| Compound | Space group | Case | Theory | Result |
|---|---|---|---|---|
| Hf5C2N3 | C2/m | O substituting for N (site 1 of 2), 1 in 9 | PBE | lattice constant a 10.76 Å; lattice constant b 3.243 Å; lattice constant c 7.941 Å; mean distance from the doped site to its 6 nearest neighbours 2.364 Å; change in volume per atom 0.151 % |
| indium gallium nitride InGaN2 | R3m, rhombohedral | - | PBE | lattice constant a 3.394 Å; lattice constant c 16.73 Å; density 6.342 g/cm³; mean distance to the nearest neighbour 2.017 Å; shortest distance between two atoms 1.942 Å |
| SnSe2O6 | Pa-3, cubic | vanadium incorporated on the tin sublattice, substitution level 1/4 | PBE | lattice constant a 8.313 Å; mean distance from the doped site to its 6 nearest neighbours 1.940 Å; change in volume per atom -2.534 % |
| WMo3Se2Te6 | Pmm2, orthorhombic | - | rev-vdW-DF2 | lattice constant a 3.478 Å; lattice constant b 13.87 Å; lattice constant c 6.019 Å |